Simulation summary

r2SCAN+D4 predicts that HgNb2O6 (C2/m) has a static dielectric constant ε_0 of 16.7.
r2SCAN meta-GGA gives tetragonal TiSr2BaO5 (#123) a static dielectric constant ε_0 of 76.8.
r2SCAN meta-GGA predicts that monoclinic barium thiocyanate (#15) has a static dielectric constant ε_0 of 7.0.
r2SCAN meta-GGA gives rhombohedral TaLiO2 (#160) a static dielectric constant ε_0 of 14.0.
r2SCAN+rVV10 predicts that cubic antiperovskite K3OBr has a static dielectric constant ε_0 of 10.8.
r2SCAN+rVV10 predicts that monoclinic NiGe2Se4 (#10) has a static dielectric constant ε_0 of 11.2.
r2SCAN meta-GGA predicts that anti-Ruddlesden–Popper Ca4As2O (I4/mmm) has a static dielectric constant ε_0 of 23.2.
r2SCAN meta-GGA predicts that molybdenum(VI) oxide-II (#11) has a static dielectric constant ε_0 of 14.5. When MoO3 (Pnma) is measured, the static permittivity is 35 (298 K).